Simulation summary

Within r²SCAN, Mn2FeCo2 (R-3m) is found to have a formation energy from the elements of -0.07 eV per atom. CuPdO2 (Fmmm) was studied in r²SCAN+U, where its volume per atom equals 11.6 Å3/atom. Within r²SCAN, PtBe2B2 (Aea2) is found to have a G-modulus of 142 GPa and a Young's modulus of 350 GPa. Bi2VO4 (P2/m) was studied in r²SCAN+U+rVV10, where its formation energy from the elements equals -1.70 eV per atom. Within r²SCAN+U+rVV10, WOCl3 (P-42_1m) is found to have a volume per atom of 22.2 Å3/atom. Within r²SCAN, the (1 1 0) NaMoSi2O6 surface (C2/c) is found to have a surface formation energy of 1.31 J/m2. Co2Sb2O5 (P1) was studied in r²SCAN+U+rVV10, where its maximum atomic magnetic moment μ_max equals 2.58 Bohr magnetons, its Js equals 0.00 T and its energy advantage of parallel spin alignment over the best alternative arrangement equals -47 meV per magnetic atom. Within r²SCAN+rVV10, CsYMo2O8 (P2/c) is found to have a G-modulus of 16.3 GPa and a Young's modulus of 43.7 GPa. Rb2BeC17 (P-62m) was studied in r²SCAN+rVV10, where its magnetic moment equals 0.00 μB per atom. Within r²SCAN, V2ZnSn2 (P4/nmm) is found to have a D_calc of 7.14 g cm⁻³, a decomposition energy ΔEd (compound minus competing phases) of 139 meV/atom, a cohesive energy (E_coh) of 3.44 eV per atom and a D(EF) of 0.49 per eV per atom. Within r²SCAN, ScTiN2 (R-3m) is found to have a volume per atom of 10.3 Å3/atom. Mn2VI6 (Pnnm) was studied in r²SCAN+U+rVV10, where its D_calc equals 5.17 g cm⁻³ and its decomposition energy ΔEd (compound minus competing phases) equals 68 meV/atom. Na15Sn4ReO18F2 (P2) was studied in r²SCAN+rVV10, where its G-modulus equals 48 GPa and its Young's modulus equals 119 GPa. Within r²SCAN+rVV10 with independent particles and HSE06's gap, where absorption reaches 1 per μm, CaCd7Al4As4S8 (R3m) (gap: HSE06, wavelength: 589, thickness: 500) is found to have an optical absorption edge taken at α = 1 μm⁻¹ of 2.21 eV. Nb2VN3 (P63/mmc) was studied in r²SCAN, where its G-modulus equals 201 GPa and its Young's modulus equals 495 GPa. SrPb3Se4 (Pm-3m) was studied in r²SCAN+rVV10, where its G-modulus equals 29 GPa and its Young's modulus equals 73 GPa. Within optB86b-vdW, Ge2Sb2S5 (P-3m1) is found to have a calculated band gap of 0.00 eV. Within r²SCAN, TiFe3As4 (Pm) is found to have a calculated band gap of 0.00 eV. Within r²SCAN, La3Co8Tl2 (P-3m1) is found to have a formation energy from the elements of 0.05 eV per atom. Within r²SCAN, Mn3SiC (Cmcm) is found to have a formation energy from the elements of -0.23 eV per atom. Within r²SCAN, the (0 0 1) Ca2TiO4 surface (Pbam) is found to have a surface formation energy of 1.05 J/m2. Within r²SCAN, Fe5CoGe2 (Pn-3m) is found to have a formation energy from the elements of -0.06 eV per atom. Within r²SCAN+rVV10, AgSbO2(OH)2 (P2_1/c) is found to have a volume per atom of 10.5 Å3/atom. Within r²SCAN+U, Sr3MnAsF5 (R-3m) is found to have a formation energy from the elements of -3.36 eV per atom. Sr2MgO2(SO4) (P2_1) was studied in r²SCAN, where its volume per atom equals 13.8 Å3/atom. Within r²SCAN+rVV10, CoGeMoSe6 (P6_3mc) is found to have a maximum atomic magnetic moment μ_max of 1.07 Bohr magnetons, a Js of 0.00 T, an absolute spin polarisation at the Fermi level of 0.00 % and an energy advantage of parallel spin alignment over the best alternative arrangement of -35 meV per magnetic atom. YNiCoO4 (Pmmn) was studied in r²SCAN+U, where its maximum atomic magnetic moment μ_max equals 1.65 Bohr magnetons, its Js equals 0.00 T and its energy advantage of parallel spin alignment over the best alternative arrangement equals -3 meV per magnetic atom. Cr4TcMn5H10 (P4/mmm) was studied in r²SCAN, where its volume per atom equals 7.3 Å3/atom. Within r²SCAN, LaYCo2C2 (P4_2/mcm) is found to have a calculated band gap of 0.00 eV. Within r²SCAN, the (112) surface of Na4CdOF4 (P4/nmm) is found to have a surface formation energy of 0.54 J/m2. PaNi (I213) was studied in r²SCAN, where its magnetic moment equals 0.00 μB per atom. La5YGe4 (I-4) was studied in r²SCAN, where its D_calc equals 5.98 g cm⁻³, its decomposition energy ΔEd (compound minus competing phases) equals 54 meV/atom, its cohesive energy (E_coh) equals 4.80 eV per atom and its D(EF) equals 0.69 per eV per atom.